dissociation of GeH(OH) into Ge(OH) and H in the gas phase / PBE0-D3(BJ)//ωB97X-D3(BJ) (remark: not checked against measurements) / D_0: 2.75 eV
the gas-phase dissociation GeH2Cl2⁻ → GeHCl2 + H⁻ / ωB97M-V//ωB97X-D3(BJ) (remark: not checked against measurements) / D(0 K): 3.60 eV
gas-phase dissociation MoCl5(NHMe) → MoCl5 + NHMe / ωB97M-V//ωB97X-D3(BJ) (remark: not checked against measurements) / D_0: 1.21 eV
amorphous indium-gallium oxide (3:1 In:Ga), O atom (bonded to 3 In and 1 Ga at 2.10 to 2.41 Å), pristine, quenched model 4 / HSE06 on r2SCAN geometries (remark: such values missed their lab check; a learned potential made the glass) / C_Q(¹⁷O): 4.08 MHz
gaseous NiO(OH), name: hydroxooxonickel / ωB97M-V//ωB97X-D3(BJ) (remark: the doublet is spin-contaminated, so the true gap may differ much) / Eel(doublet) − Eel(quartet): 0.20 eV
isolated neutral Be–B diatomic system, lowest-energy state found, with respect to the isolated atoms / scalar-relativistic MP2 (remark: not checked against measurements) / pair potential V(r) at r = 0.25 Å: 384.8 eV / pair potential V(r) at r = 0.3 Å: 261.9 eV / pair potential V(r) at r = 0.35 Å: 183.7 eV / pair potential V(r) at r = 0.4 Å: 132.6 eV / pair potential V(r) at r = 0.45 Å: 98.51 eV / pair potential V(r) at r = 0.5 Å: 75.23 eV
single Au adatom on clean α-Al2O3(0001) / transition-state theory on rev-vdW-DF2 with r2SCAN+rVV10's prefactor (remark: the same calculation in r2SCAN+rVV10 missed its lab check on barriers) / adatom hop rate per path along the easy diffusion direction at 25 °C: 2.5e+08 s⁻¹ / adatom hop rate per path along the easy diffusion direction at 100 °C: 1.4e+09 s⁻¹ / adatom hop rate per path along the easy diffusion direction at 250 °C: 1.1e+10 s⁻¹ / adatom hop rate per path along the easy diffusion direction at 400 °C: 3.2e+10 s⁻¹
the gas-phase dissociation AsOBr⁻ → AsBr + O⁻ / ωB97M-V//ωB97X-D3(BJ) (remark: not checked against measurements) / D(0 K): 5.41 eV
Sc adatom on free-standing monolayer h-BN / r2SCAN+rVV10 / stable charge state at midgap Fermi level: 0.00 e
CH3 adsorbed on W(110), simulation cell of 1.14 nm² in the surface plane / optB88-vdW//rev-vdW-DF2 / average binding energy per adsorbate at 12.3 per nm², with negative meaning bound: -1.63 eV
isolated neutral B–Sb diatomic system, lowest-energy state found, with respect to the isolated atoms / scalar-relativistic r2SCAN (remark: not checked against measurements) / pair potential V(r) at r = 1.5 Å: 2.903 eV / pair potential V(r) at r = 1.6 Å: 0.622 eV / pair potential V(r) at r = 1.8 Å: -1.773 eV / pair potential V(r) at r = 2 Å: -2.600 eV
ZnInGaO4 (space group R3m), Sn on Ga's site, with the pure elements as reservoirs / rev-vdW-DF2 with HSE06 band edges (remark: not checked against measurements) / defect formation enthalpy with the Fermi energy at midgap: 0.56 eV / most stable charge state with the Fermi level at midgap: 1 e
ZrN (space group Fm-3m), freestanding (100) thin film (t = 0.23 nm), conduction along [001] at 300 K, thickness of 1 atomic plane / RPBE on rescaled r2SCAN geometries (remark: not checked against measurements; a slightly lower magnetic state may exist) / ballistic conductance per unit width: 4.42 G₀/nm / area-specific ballistic conductance G_bal/A: 1.49 ×10¹⁵ S/m² / ratio of ballistic conductance per cross-sectional area to that of the bulk: 1.44 / σ/σ_bulk in the constant relaxation time approximation with τ = τ_bulk: 0.753
Cu(110) slab with a single As-for-Cu substitution at 2.5 Å depth / r2SCAN+rVV10 on rescaled rev-vdW-DF2 geometries (remark: the same calculation in rev-vdW-DF2 missed its lab check on pure metals) / formation energy of substitutional As at the Cu site relative to AsH3(g) − 3/2 H2(g) and Cu(s): -0.28 eV / energy of the impurity at this site relative to the same kind of site 3.7 Å deep (negative means more stable here): 0.03 eV
β-Ga2O3 (space group C2/m), vacancy of Ga, charge +1, spin 1, on the Ga site with 4 O at a mean 1.84 Å, about C1 symmetry, nucleus: Ga with 6 O at 1.90 to 2.12 Å, 1.97 Å from the atom with the most spin / r2SCAN on HSE06 geometries (remark: a lower, rearranged state exists; the state is in doubt) / ⁶⁹Ga quadrupole coupling constant: 17.3 MHz / spin density integrated over the atom's Voronoi cell: -0.007 electrons
an isolated pair of neutral Zn and Se atoms, lowest electronic state found, classical scattering by the repulsive part of the potential, Zn striking Se at rest, by laboratory energy / scalar-relativistic r2SCAN (remark: not checked against measurements) / nuclear stopping cross-section εn at an incident energy of 183 eV: 332 eV Å² / nuclear stopping cross-section εn at an incident energy of 548 eV: 635 eV Å² / nuclear stopping cross-section εn at an incident energy of 1828 eV: 1200 eV Å² / nuclear stopping cross-section εn at an incident energy of 5484 eV: 1840 eV Å²
gas-phase dissociation In(MeCp)⁻ → In + MeCp⁻ / ωB97M-V//ωB97X-D3(BJ) (remark: not checked against measurements; more diffuse functions might bind the anion more; the ion is at best metastable) / D(0 K): 1.19 eV
the reaction SiN* → N* + Si* on Si-terminated MnP-type RhSi(011) (axes b < a < c) / rev-vdW-DF2 (remark: not checked against measurements) / energy of reaction with all species adsorbed separately: 0.80 eV
polar orthorhombic (Pca21) ZrO2 with Ce on 6.25% of the cation sites, (111) film at +2% biaxial strain, one quasi-random Zr30Ce2O64 cell, single domain, axis 1 the long one and 3 along the polarization as counted from fluorite / DFT (LDA) (remark: not checked against measurements) / 33 component of the piezoelectric stress tensor e: -1.65 C/m2 / 31 component of the piezoelectric stress tensor e: -1.63 C/m2 / 32 component of the piezoelectric stress tensor e: -1.81 C/m2 / 15 component of the piezoelectric stress tensor e: -0.21 C/m2 / 24 component of the piezoelectric stress tensor e: 0.84 C/m2
alpha-quartz SiO2 (space group P3221), As on Si's site next to N on O's site, charge +1, spin 1/2, about C1 symmetry, nucleus: O with 2 Si at 1.60 to 1.63 Å, 2.76 Å from the atom with the most spin / PBEsol on HSE06 geometries / isotropic ¹⁷O hyperfine constant A_iso: 0.08 MHz / b(¹⁷O) in A∥ = a + 2b: -3.93 MHz / ¹⁷O NQCC: -4.80 MHz / spin density integrated over the atom's Voronoi cell: 0.022 electrons
vitreous GeO2, reaction Ge-O + HF → Ge-F + H-O of one molecule with one Ge-O bond, post-reaction structure for one scissile bond (1.76 Å, chosen for a low TS), attacked Ge center bound to 4 O, leaving-group O to 2 Ge at 110° to the scissile bond / r2SCAN+rVV10 (remark: a learned potential made the glass; the attacked bond doesn't fully break) / Bader atomic charge Q of the attacked germanium centre: 2.58 e / AIM charge on the departing oxygen atom: -1.28 e / partial charge (Bader) on the molecule's F: -0.73 e / transferred-H Bader charge: 0.69 e
gas-phase reaction GeH3(NEt2) → GeH2 + HNEt2 / transition-state theory on r2SCAN-D4//PBE0-D3(BJ) (remark: not checked against measurements) / log10(k∞/s⁻¹) at 200 °C: -8.2 / log10(k∞/s⁻¹) at 300 °C: -4.5 / log10(k∞/s⁻¹) at 400 °C: -1.8
amorphous indium gallium zinc oxide with an atomic ratio of In:Ga:Zn = 1:4:1, 11 O atoms (those within 4 Å of the defect) at an O vacancy (charge +2; the missing O was bonded to 3 Ga; nearest metals Ga at 1.8 Å, Ga at 2.1 Å, Ga at 2.3 Å, In at 2.8 Å and Ga at 3.3 Å) / DFT-r2SCAN (remark: not checked against measurements; a learned potential made the glass; includes a lasting rearrangement of the glass; without the cell's charged background, about 0.2 eV higher per unit of positive charge) / average O 1s XPS binding-energy shift (initial-state approximation, referenced to the same atoms without the defect): 0.34 eV
SiHCl3(ads) on Rh(111) / optB88-vdW//rev-vdW-DF2 (remark: the same calculation in rev-vdW-DF2 missed its lab check on binding energies; some starts fell apart, so it may be short-lived) / ΔG of adsorption at 200 °C and a pressure of 10 Pa, harmonic adsorbate model: 0.54 eV / ΔG of adsorption at 300 °C and a pressure of 10 Pa, harmonic adsorbate model: 0.77 eV / ΔG of adsorption at 400 °C and a pressure of 10 Pa, harmonic adsorbate model: 1.00 eV
amorphous gallium-zinc oxide (1:2 Ga:Zn), O atom (bonded to 2 Ga and 2 Zn; 2.96 Å from the defect) at an O vacancy (charge +2; the missing O was bonded to 2 Ga and 2 Zn; nearest metals Ga at 2.1 Å, Zn at 2.4 Å, Zn at 2.8 Å, Ga at 3.0 Å and Zn at 3.4 Å) / DFT-r2SCAN (remark: such values missed their lab check; a learned potential made the glass; includes a lasting rearrangement of the glass) / C_Q(¹⁷O): -3.13 MHz / EFG asymmetry parameter η: 0.62
isolated neutral C–Ar diatomic system, lowest state found, head-on (180° c.m. scattering), c.m. energies / scalar-relativistic CCSD(T) (remark: not checked against measurements) / distance of closest approach at 1000 eV: 0.3135 Å / distance of closest approach at 3000 eV: 0.1839 Å
gaseous Bi(iBu)3 / PBE0-D3(BJ) / Bi-C bond length (central atom to ligand): 2.269 Å / intrinsic atomic orbital charge on the central Bi: 0.63 e / QTAIM atomic charge q(Bi) at the central atom: 0.89 e
the aqueous conversion of [Zn(C4H2O4)(H2O)5] (octahedral, singlet, ligand bound by 1 carboxyl O) to [Zn(C4H2O4)(H2O)3] (trigonal bipyramidal, singlet, ligand bound by 2 carboxyl O), balanced by liquid water; ligand, in any protonation state: maleate / LC-ωPBE-D3(BJ)/SMD//B3LYP-D4 with no outer waters (remark: not checked against measurements) / change in standard Gibbs free energy at 25 °C: -14.1 kJ/mol
gas-phase EI fragmentation MoS2 + e⁻ → [MoS]⁺ + S + 2e⁻ / ωB97M-V//ωB97X-D3(BJ) (remark: not checked against measurements) / reaction threshold energy from thermochemistry at 0 K: 11.83 eV
wurtzite AlN (space group P63mc), Os on Al's site, charge +1, atom: Al with 4 N at 1.88 to 1.99 Å, 4.7 Å from the defect / PBEsol ΔSCF on r2SCAN geometries (remark: such values missed their lab check, which had only other elements) / EB(Al 2p) − EB(Al 2p, perfect crystal): 0.65 eV
bare Ru(0001), reaction Hf(OtBu)4 → Hf(OtBu)3* + OtBu* (Hf(OtBu)4 = tetrakis(tert-butoxo)hafnium) at a full inhibitor layer of pyridine (bound by pyridine → pyridine*; 2.5 per nm²), less one molecule per cell,, 1.57 nm² cell / r2SCAN+rVV10 (remark: not checked against measurements) / reaction energy from the separated reactants to the adsorbed products: -0.95 eV
gas-phase dissociative electron attachment e⁻ + Ru(allyl)Br(CO)2 → RuBr(CO)2 + allyl⁻ / B2GP-PLYP-D3(BJ)//ωB97X-D3(BJ) (remark: not checked against measurements) / reaction threshold energy from thermochemistry at 0 K: 2.08 eV